Calculated properties

We ran PBE+D3(BJ) on Al8Te4Se3S in P3m1 and found that its volume is 26.9 Å³ per atom. We ran DFT (PBE) on CuGaSi in P4/nmm, No. 129 (-3% isotropic strain within the (001) plane) and found that its density of states within about 0.2 eV of the Fermi level is 0.279 states/eV per atom and its mean in-plane stress, positive in tension is -2.349 GPa.